{"formula": "quartz (silicon dioxide)", "sg": "P3_221, #154", "case": "Ga substituting for Si complexed with N substituting for O, charge 0, spin 1, about C1 symmetry, nucleus: O with 1 Si at 1.59 Å and 1 Ga at 1.77 Å, 2.8 Å from the atom with the most spin", "xc": "DFT-HSE06", "isotropic part of the ¹⁷O hyperfine tensor [MHz]": -6.83, "uniaxial hyperfine constant b of the oxygen-17 nucleus (A∥ = a + 2b) [MHz]": -4.00, "¹⁷O quadrupole coupling constant [MHz]": -4.87, "quadrupolar asymmetry parameter ηQ": 0.28, "Voronoi spin population of the atom [electrons]": 0.043, "s contribution to the site's PAW-sphere spin magnetisation [electrons]": 0.002}
{"formula": "monoclinic hafnia", "sg": "P2_1/c, #14", "case": "Si substituting for Hf complexed with a Hf vacancy, charge -3, spin 1/2, about C1 symmetry, nucleus: O with 2 Hf at 2.11 to 2.21 Å, with the most spin", "xc": "PBEsol on HSE06 geometries", "isotropic part of the ¹⁷O hyperfine tensor [MHz]": -24.1, "uniaxial hyperfine constant b of the oxygen-17 nucleus (A∥ = a + 2b) [MHz]": -104, "¹⁷O quadrupole coupling constant [MHz]": -11.8, "Voronoi spin population of the atom [electrons]": 0.719}